First-principles data

HSE06@PBE run on rock-salt KCl finished: computed band gap = 6.52 eV; vs expt.: band gap 8.7 eV
GFN1-xTB (tight binding) run on Ge₇C (Amm2, No. 38) finished: computed band gap = 0.00 eV
GFN1-xTB (tight binding) run on NbW₂S₅Se, 2D sheet finished: computed band gap = 0.00 eV
HSE06 run on β-GeTe (remark: doubtful: the step to a band edge, which was taken from another method's bands, may not hold here) finished: computed band gap = 0.53 eV; vs expt.: GeTe (amorphous): optical gap 0.7 eV (amorphous)
PBE run on B1 TiC, P = 4 GPa finished: computed band gap = 0.00 eV
PBE0+D3(BJ) run on ScYTa2O8 (C2) finished: computed band gap = 6.25 eV
PBE run on Pb₂GeSe₃ (P-3m1, No. 164), strained +3.6% in shear between [0001] and [1-100] (remark: doubtful: the gap is so narrow that the bands may be crossed or inverted) finished: computed band gap = 0.11 eV
MS2 run on zinc-blende HfC (F-43m, No. 216), P = 8 GPa finished: computed band gap = 0.30 eV